Computed values

Q: What does r²SCAN+D3(BJ) give for C6H17SbN2O5 [P-1, no. 2] (with the lattice vectors of C6H17AsN2O5)?
A: The effective mass of electrons is 1.21 m_0.

Task: estimate the TASK result for HfS3 [P21/m].
Answer: effective mass of electrons 0.62 m_0

Task: estimate the LDA result for C20H19NO4 [P-1, no. 2] (under biaxial strain of -1.2% in the (010) plane) (remark: doubtful).
Answer: effective mass of electrons 7.08 m_0

Task: estimate the GFN1-xTB (tight binding) result for 8H-SiC [P63mc] (-2.4% biaxial strain in the (11-20) plane).
Answer: effective mass of electrons 0.54 m_0
In the lab, unstrained SiC (α, P63mc) shows an electron mass of 0.6 m_e (averaged effective mass).